Computed values

Crystal & System & Method & Remark & Atomic binding energy to the surface, referenced to the atom in vacuum (positive if bound) [eV] \\
\hline
a single Co adatom on bare RuAl(110) & unreacted with the surface & DFT-PBEsol & the same calculation in r2SCAN+rVV10 missed its lab check & 4.72 \\
isolated Sn atom on H–Si(111) with one H bonded to every outermost Si atom & unreacted with the surface & DFT-PBEsol & the same calculation in r2SCAN+rVV10 missed its lab check; the intact adatom is only metastable; the program warned about an electronic state & 1.11 \\
isolated Nb atom adsorbed on the bare Ta termination of θ-TaN(0001) & unreacted with the surface & RPBE & the same calculation in r2SCAN+rVV10 missed its lab check & 5.60 \\
single Au atom adsorbed on Mo(110) precovered with a (2×1) half monolayer of O in threefold hollows & unreacted with the surface & r²SCAN+rVV10 & this method missed its lab check & 3.33 \\
a single Ru adatom on bare rutile TiO2(110) & unreacted with the surface & rev-vdW-DF2 & the same calculation in r2SCAN+rVV10 missed its lab check; the intact adatom is only metastable; depends on the slab's thickness & 3.08 \\
lone Pt adatom on an octahedrally coordinated (1T) PtSe$_{2}$ monolayer & unreacted with the surface & DFT-PBEsol & the same calculation in r2SCAN+rVV10 missed its lab check; rests on an intact structure that is metastable against reacting with the surface; the program warned about an electronic state & 3.67 \\
a single Mg adatom on 4H-SiC(0001), with one H on each top Si atom & unreacted with the surface & DFT-PBEsol & the same calculation in r2SCAN+rVV10 missed its lab check & 0.06 \\
a single Nb adatom on monolayer MoTe2 & unreacted with the surface & HSE06+D3(BJ)//r²SCAN+rVV10 & the same calculation in r2SCAN+rVV10 missed its lab check; rests on an intact structure that is metastable against reacting with the surface & 2.48 \\
adsorbed In monomer on the clean (0001) surface of beta-Si$_{3}$N$_{4}$ & unreacted with the surface & rev-vdW-DF2 & the same calculation in r2SCAN+rVV10 missed its lab check; the surface is metastable, as it has a lower form & 2.89 \\
single W adatom on bare hexagonal La2O3(0001) & unreacted with the surface & DFT-PBEsol & the same calculation in r2SCAN+rVV10 missed its lab check & 3.19 \\
isolated Ni adatom on clean wurtzite ZnO(10-10) & unreacted with the surface & r²SCAN+rVV10 & this method missed its lab check; the intact adatom is only metastable & 2.56 \\